First-principles data

| formula | symmetry | case | method | remark | result |
|---|---|---|---|---|---|
| NiMo | Pm-3m | - | r2SCAN | - | N(E) within ~0.2 eV of EF 1.426 states/eV per atom; average Fermi velocity 3.453 10⁵ m/s |
| Pt3Zn3AlPb | Amm2 | - | PW91 | - | N(E) within ~0.2 eV of EF 0.278 states/eV per atom |
| Nb6PtPd | P4/mmm | - | PBEsol | - | N(E) within ~0.2 eV of EF 1.052 states/eV per atom |
| Pb2Zn2SeTe3 | Pmmm | - | r2SCAN | - | N(E) within ~0.2 eV of EF 0.246 states/eV per atom |
| TiNbO4 | Cmmm | under +3% shear between [001] and [010] | LDA | - | N(E) within ~0.2 eV of EF 0.562 states/eV per atom |
| TiAg | Pm-3m | - | PBE | - | N(E) within ~0.2 eV of EF 0.888 states/eV per atom; average Fermi velocity 2.887 10⁵ m/s; spin polarization near the Fermi level 5.67 %; Hill-averaged shear modulus GH 31.73 GPa; VRH-averaged elastic modulus E 86.84 GPa; elastic constant C11 123.2 GPa |
| CaGeSe3 | - | 2D slab | PBEsol | - | N(E) within ~0.2 eV of EF 0.749 states/eV per atom |
| Ge2BiGaTe5 | P3m1 | +3% uniaxial strain along [1-100] | LDA | doubtful: the cells may differ in a second way, such as a distortion that only some of them made, so their differences needn't come from the stated change | N(E) within ~0.2 eV of EF 0.329 states/eV per atom |